1. Hf4WSe5Te5 (P3m1): rev-vdW-DF2 average volume per atom 26.3 Å^3/atom
2. Sc2Fe4SiGeC2 (#38): HSE06 average volume per atom 12.0 Å^3/atom
3. MnFe2PtPd2 (#10), fixed MnFe2PtNi2 cell: GAM net spin moment 1.77 μB per atom
4. Ca2LaCuSe4 (#65): r2SCAN average volume per atom 25.4 Å^3/atom